Calculated properties

compound, case, theory, remark, ¹¹⁵In quadrupolar coupling constant C_Q [MHz], ηQ
low-density a-InGaZnO4 model with ρ = 4.75 g·cm⁻³, "In atom (bonded to 5 O and 1 H; to 5 O without the defect; 1.90 Å from the defect) at interstitial H (charge -1; as H on metal; nearest metals Zn at 1.7 Å, In at 1.9 Å, In at 3.4 Å, Zn at 3.5 Å and Ga at 3.5 Å)", r²SCAN, "such values missed their lab check, which had only other elements; a learned potential made the glass; usually not the lowest form at this charge; includes a lasting rearrangement of the glass", 314, 0.44